Calculated properties

Crystal, System, Method, Remark, Core-level Zn 2p binding-energy shift (relative to its element's mean in the defect-free film) [eV]
amorphous InGaZnO4, "Zn atom (neighbours O at 1.91, 2.01 and 2.03 Å; H at 1.67 Å; nearest metal Zn at 2.98 Å; 1.67 Å from the defect) at interstitial H (charge -1; as H on metal; nearest metals Zn at 1.7 Å, Zn at 1.7 Å, Zn at 2.6 Å, Zn at 2.8 Å and Zn at 3.3 Å)", r²SCAN ΔSCF, "not checked against measurements; a learned potential made the glass; usually not the lowest form at this charge; includes a lasting rearrangement of the glass; without the cell's charged background, about 0.2 eV higher per unit of positive charge", -0.02